compound	symmetry	system	theory	remark	result
monoclinic Zr₂TiPdSi₄	Pm	uniaxial strain ε = +3% along [001]	SCAN	-	density of states within about 0.2 eV of the Fermi level 0.379 states/eV per atom
orthorhombic CdTiH₃F₃	Pmmm	uniaxial strain ε = +1.2% along [010]	SevenNet-0 (machine-learned potential)	-	energy relative to the unstrained cell 1.231 meV/atom; uniaxial stress, positive in tension 1.801 GPa
cubic Al₃GaP₄	P4̄3m	uniaxial strain ε = +1.5% along [001]	PBEsol	-	density 2.781 g/cm³; mean distance to the nearest neighbour 2.370 Å; shortest distance from Al to its first shell of neighbours 2.369 Å; longest distance from Al to its first shell of neighbours 2.371 Å; mean transverse strain -0.490 %
MoTaW2	P4/mmm	-	MS2	-	volume 15.9 Å³/atom
trigonal CdHgSe₂	P3m1	with the lattice vectors of CdHgS₂	PW91	-	calculated band gap 0.21 eV
orthorhombic Cu₅ZnP₂BiAs	Amm2	-	PBEsol	-	density 7.711 g/cm³; mean distance to the nearest neighbour 2.385 Å; lattice constant a 4.822 Å; lattice constant b 7.991 Å; lattice constant c 8.147 Å; mean distance from the Cu site to its first shell of neighbours 2.395 Å
YAuO2	P63/mmc	+3% biaxial strain in the (0001) plane, other dimensions held	MACE-MPA-0 (machine-learned potential)	-	energy relative to the unstrained cell 23.36 meV/atom; mean in-plane stress, positive in tension 6.840 GPa
monoclinic ZrTi₃Si₄	Pm	uniaxial strain ε = -3.6% along [100]	LAK	-	density of states within about 0.2 eV of the Fermi level 0.241 states/eV per atom
monoclinic Pt₃PdGeSi₃	Pm	under biaxial strain of +1% in the (010) plane, other dimensions fixed	AM05	-	density of states within about 0.2 eV of the Fermi level 0.248 states/eV per atom; energy relative to the unstrained cell 3.551 meV/atom; mean in-plane stress, positive in tension 3.838 GPa
rhombohedral ZrSiC₂	R3m	uniaxial strain ε = -0.8% along [0001]	PBEsol	doubtful	mean electronic relative permittivity 14.61; long-wavelength refractive index (mean over directions) 3.822
monoclinic InAl₅P₆	Cm	-	PBE	doubtful	mean electron mass 0.35 m_e
hexagonal WMo₃N₄	P6̄m2	uniaxial strain ε = -4.5% along [0001]	PBEsol	-	volume 9.7 Å³/atom